Formula; Case; Theory; Remark; Electric quadrupole interaction constant C_Q(⁶⁷Zn) [MHz]; Quadrupolar asymmetry parameter η_Q
amorphous InGaZnO4 (cooled at 270 K/ps); "Zn atom (neighbours O at 1.96, 2.00 and 2.06 Å; H at 1.59 Å; nearest metal In at 3.05 Å; 1.59 Å from the defect) at an O vacancy holding two H (charge 0; as two H on metals; the missing O was bonded to 2 In and 2 Zn; nearest metals Zn at 1.8 Å, Zn at 2.0 Å, In at 2.2 Å, Ga at 3.4 Å and Ga at 3.5 Å)"; r2SCAN meta-GGA; "such values missed their lab check; a learned potential made the glass; includes a lasting rearrangement of the glass"; -23.1; 0.83